Crystal  Symmetry  Case  Functional  Remark  Result
WMo2ReS8 (tungsten molybdenum rhenium sulfide)  Pmm2  neutral missing sulfur atom (V_S) (next to 1 Mo and 2 Re), supercell of 24 atoms  rev-vdW-DF2  doubtful: the average over energy may be far from the value at the Fermi level itself, and can even change the other way  mean density of states in a window of roughly ±0.4 eV centred on EF 0.159 states/eV per atom
SiC  I4/mmm  neutral missing carbon atom (V_C), +2% biaxial strain in the (001) plane, 32-atom supercell  GGA-PBEsol  -  mean density of states in a window of roughly ±0.4 eV centred on EF 0.114 states/eV per atom
Ag5CuSn2 intermetallic  Pmm2  neutral missing silver atom (V_Ag) (site 1 of 3), supercell of 32 atoms  GGA-PBE  -  mean density of states in a window of roughly ±0.4 eV centred on EF 0.278 states/eV per atom
HfZrFe4 intermetallic  P-6m2  -  r²SCAN  -  mean density of states in a window of roughly ±0.4 eV centred on EF 0.520 states/eV per atom; near-EF spin polarization -1.71 %; maximum local spin moment 2.420 μB
ZrTiNbN3 (zirconium titanium niobium nitride)  Imm2  -  GGA-PBEsol  -  mean density of states in a window of roughly ±0.4 eV centred on EF 0.403 states/eV per atom
HfZrC2 (hafnium zirconium carbide)  R-3m  neutral zirconium on the hafnium site (Zr_Hf), supercell of 28 atoms  GGA-PBEsol  doubtful  mean density of states in a window of roughly ±0.4 eV centred on EF 0.142 states/eV per atom
Li2GaPTe  P4/mmm  silicon-on-gallium substitution (Si_Ga), 12.5% Si doping  PBEsol+D3(BJ)  doubtful  mean density of states in a window of roughly ±0.4 eV centred on EF 0.281 states/eV per atom
L12 ScAl3  Pm-3m  Ti substituting for Sc, 6.25% Ti  r2SCAN+D3(BJ)  -  mean density of states in a window of roughly ±0.4 eV centred on EF 0.299 states/eV per atom
ZrTiSiGe  Pm  neutral Si-on-Ge antisite (next to 2 Si, 5 Ti and 2 Zr), 32-atom cell  GGA-PBEsol  -  mean density of states in a window of roughly ±0.4 eV centred on EF 0.415 states/eV per atom
Zr2CN  P4/mmm  hafnium-on-zirconium substitution (Hf_Zr) (next to 2 C and 4 N), site fraction 1/16  GGA-PBEsol  -  mean density of states in a window of roughly ±0.4 eV centred on EF 0.238 states/eV per atom
WRuP2 (tungsten ruthenium phosphide)  Pmn21  zirconium-on-tungsten substitution (Zr_W), 25% Zr doping  GGA-PBEsol  -  mean density of states in a window of roughly ±0.4 eV centred on EF 0.585 states/eV per atom
Fe4CoPt2Ni  Amm2  -  WC  -  mean density of states in a window of roughly ±0.4 eV centred on EF 0.990 states/eV per atom; near-EF spin polarization -43.20 %; maximum local spin moment 2.675 μB
Hf3CN2  P2/m  S substituting for N (site 1 of 3), 1 in 8  GGA-PBEsol  -  mean density of states in a window of roughly ±0.4 eV centred on EF 0.269 states/eV per atom
Be2MnCo intermetallic  Fm-3m  ruthenium-on-cobalt substitution (Ru_Co), site fraction 1/8  GGA-PBEsol  -  mean density of states in a window of roughly ±0.4 eV centred on EF 0.468 states/eV per atom; near-EF spin polarization -30.47 %; cell spin magnetic moment 25 μB; maximum local spin moment 2.536 μB
Ag  -  -  PW91  doubtful  mean density of states in a window of roughly ±0.4 eV centred on EF 0.267 states/eV per atom
CeIr2Si2  P4/nmm  -  optB88-vdW  -  mean density of states in a window of roughly ±0.4 eV centred on EF 1.072 states/eV per atom; near-EF spin polarization 22.85 %; maximum local spin moment 0.379 μB
WGeSi  Amm2  -  r²SCAN  -  mean density of states in a window of roughly ±0.4 eV centred on EF 0.157 states/eV per atom
Ba2LaAg3O7  Pmmm  N substituting for O (site 1 of 4), 14.3% N  GGA-PBE  -  mean density of states in a window of roughly ±0.4 eV centred on EF 0.444 states/eV per atom
LuNbSe4 (lutetium niobium selenide)  P-6m2  tantalum-on-niobium substitution (Ta_Nb), -1% biaxial strain in the (0001) plane, 1/4 doping  PBE+D3(BJ)  doubtful  mean density of states in a window of roughly ±0.4 eV centred on EF 0.734 states/eV per atom
Zr2TiN3  P-3m1  Hf substituting for Ti, 1 in 4  GGA-PBE  -  mean density of states in a window of roughly ±0.4 eV centred on EF 0.348 states/eV per atom
Hf2V2GeSi  P4mm  -  GGA-PBEsol  -  mean density of states in a window of roughly ±0.4 eV centred on EF 0.463 states/eV per atom
ZrScAg3Hg3 intermetallic  Pm  -  r2SCAN+D3(BJ)  -  mean density of states in a window of roughly ±0.4 eV centred on EF 0.570 states/eV per atom
NbWS2Se2  P-6m2  neutral oxygen interstitial (O_i), supercell of 24 atoms  GFN1-xTB (tight binding)  -  mean density of states in a window of roughly ±0.4 eV centred on EF 0.574 states/eV per atom
SnGeSb2  I-42d  -  r²SCAN  doubtful: the k-mesh, or the interpolation on it, may be too coarse  mean density of states in a window of roughly ±0.4 eV centred on EF 0.481 states/eV per atom
CoNiCu intermetallic  P3m1  neutral cobalt on the nickel site (Co_Ni), supercell of 27 atoms  GGA-PBEsol  -  mean density of states in a window of roughly ±0.4 eV centred on EF 1.024 states/eV per atom; near-EF spin polarization -61.86 %; cell spin magnetic moment 20.12 μB; maximum local spin moment 1.676 μB
HfZrTiN3  P3m1  neutral N vacancy (next to 3 Ti and 3 Zr), 24-atom cell  GGA-PBE  -  mean density of states in a window of roughly ±0.4 eV centred on EF 0.394 states/eV per atom
TaWS4 (tantalum tungsten sulfide)  -  two-dimensional crystal  GGA-PBEsol  -  mean density of states in a window of roughly ±0.4 eV centred on EF 0.412 states/eV per atom
HfTiVN3 (hafnium titanium vanadium nitride)  P-3m1  zirconium-on-titanium substitution (Zr_Ti), 25% Zr doping  GGA-PBE  -  mean density of states in a window of roughly ±0.4 eV centred on EF 0.531 states/eV per atom
Hf2TiC3  P2/m  Sc substituting for Hf (site 2 of 3), 12.5% Sc  GGA-PBE  -  mean density of states in a window of roughly ±0.4 eV centred on EF 0.173 states/eV per atom
HfSTe  P-3m1  -  PBE+D3(BJ)  -  mean density of states in a window of roughly ±0.4 eV centred on EF 0.274 states/eV per atom
LaRh3B2 (lanthanum rhodium boride)  P6/mmm  neutral missing lanthanum atom (V_La), supercell of 36 atoms  BLYP  -  mean density of states in a window of roughly ±0.4 eV centred on EF 0.414 states/eV per atom
InAlSbAs  Pmn21  -  PW91  -  mean density of states in a window of roughly ±0.4 eV centred on EF 0.024 states/eV per atom